Calculated properties

Crystal & Space group & System & Functional & Remark & Result \\
\hline
Pd2Au3In2Sb3 & P2/m & - & PBEsol & - & DOS near EF (about ±0.2 eV) 0.406 states/eV per atom \\
tetragonal Co3Mn3Pt2 & P4mm & (001) biaxial strain, ε = -1% & rVV10 & not the ground state & magnetic moment per atom 2.0 μ_B/atom \\
ScSnSbSe4 & - & sheet & HSE06 & - & theoretical band gap 1.0 eV \\
CdHgSTe & Pmm2 & - & Stillinger-Weber (force field) & - & K0 50 GPa \\